First-principles data

According to r²SCAN, Mg₂ZnSn (P4/mmm, #123) has a L* of 90, a CIELAB red-green coordinate a* of -4, a b* value of -3 and a colour coordinate C* (CIELAB) of 5.
At the r²SCAN level, Rh₂AgSn₄ (R3̄m, #166) shows a L* of 77, a CIELAB red-green coordinate a* of 2, a b* value of 0.00 and a colour coordinate C* (CIELAB) of 2.
According to r²SCAN, LaCu₄ (I4/mmm, #139) has a L* of 80, a CIELAB red-green coordinate a* of 2, a b* value of 5 and a colour coordinate C* (CIELAB) of 6.
According to r²SCAN, Co₅Si (P4/mmm, #123) has a L* of 81, a CIELAB red-green coordinate a* of -2, a b* value of 4 and a colour coordinate C* (CIELAB) of 5.
According to r2SCAN+rVV10, Y₃Se₄ (C2/m, #12) has a L* of 45, a CIELAB red-green coordinate a* of -2, a b* value of -13 and a colour coordinate C* (CIELAB) of 13.
At the r²SCAN level, MoRh₆Ga (P4/mmm, #123) shows a L* of 88, a CIELAB red-green coordinate a* of -2, a b* value of 1 and a colour coordinate C* (CIELAB) of 2.
According to r²SCAN, Sr₂Mg₂Zn₃ (C2/m, #12) has a L* of 88, a CIELAB red-green coordinate a* of 1, a b* value of 4 and a colour coordinate C* (CIELAB) of 4.
At the r²SCAN level, Zn3GaAl (P63mc) shows a L* of 96, a CIELAB red-green coordinate a* of 1, a b* value of 0.00 and a colour coordinate C* (CIELAB) of 1.
At the r²SCAN level, Ca₄In₃Ge (P4/mmm, #123) shows a L* of 83, a CIELAB red-green coordinate a* of 4, a b* value of 11 and a colour coordinate C* (CIELAB) of 12.
According to r²SCAN, Y₂PtGa (P2₁/m, #11) has a L* of 79, a CIELAB red-green coordinate a* of -3, a b* value of 13 and a colour coordinate C* (CIELAB) of 13.
According to r²SCAN, Sr₆Au₅As (Immm, #71) has a L* of 73, a CIELAB red-green coordinate a* of -4, a b* value of 14 and a colour coordinate C* (CIELAB) of 14.
According to r²SCAN, YSc2CBi (P4/mmm) has a L* of 64, a CIELAB red-green coordinate a* of 5, a b* value of -2 and a colour coordinate C* (CIELAB) of 6.